Computed values

## 4H-SiC, S_C-F_i pair, 4H polytype, charge 0, spin 1/2, on the hexagonal site of C, about Cs symmetry, nucleus: S with 4 Si at 2.16 to 2.25 Å and 1 F at 2.26 Å, part of the defect, 2.16 Å from the atom with the most spin
DD-PBE0 on HSE06 geometries results
remark: probably depends on the cell's size; a mean over unlike nuclei or directions
³³S nuclear quadrupole coupling constant: 5.22 MHz
site spin magnetisation (Voronoi-cell integration): 0.024 electrons

## B1 MgO, S_O defect, charge +3, spin 1/2, about C1 symmetry, nucleus: S with 1 O at 1.69 Å and 6 Mg at 2.20 to 2.74 Å, part of the defect and with the most spin
PBEsol on HSE06 geometries results
remark: this charge is never the stable one; the sign means little, as η is near 1
³³S nuclear quadrupole coupling constant: -50.5 MHz